DFT results

Sr3Cu2AgZn3 in #190 by r²SCAN+D3(BJ) → formation energy -0.08 eV/atom
Pd2AgSn4 in R-3m by PBEsol → bulk modulus 89 GPa
V5MnFe4 in #123 by r²SCAN (remark: doubtful) → elastic constant C13 48.14 GPa, elastic constant C33 237.3 GPa, elastic constant C44 101.5 GPa, highest spin moment of any atom 2.903 μ_B, Poisson's ratio (Voigt–Reuss–Hill average) 0.158, polycrystalline longitudinal sound velocity 5.970 km s⁻¹
hafnium trisulfide (HfS3) in #11, Ni_S defect (site 3 of 3), 16.7% Ni substitution by rVV10 → ⟨d⟩ from the doped site to its 4 NNs 2.497 Å, relative variation of the volume per atom -4.187 %
manganese monoboride (MnB) in #63, (001)-oriented surface, 4.4 Å slab by r²SCAN+rVV10 → work function 4.63 eV
α-SrSiO3 in C2/c, Cu substituting for Si (site 2 of 2), 1 in 6 by HSEsol → calculated largest Eg near the Fermi energy 3.132 eV, calculated HOMO-LUMO gap 1.931 eV, total magnetization of the cell 3 μ_B, highest spin moment of any atom 1.017 μ_B
stannite CuZn2InS4 in I-42m, Hg substituting for Zn, 1 in 8 by PBEsol → ΔE_sub 1.32 eV
MnCo3Al4 in #123 by PET-OMat-S (machine-learned potential) → Hill-averaged shear modulus GH 92.93 GPa, E_VRH 234.0 GPa, elastic constant C11 274.6 GPa, elastic constant C12 110.0 GPa, elastic constant C13 130.5 GPa, elastic constant C33 185.6 GPa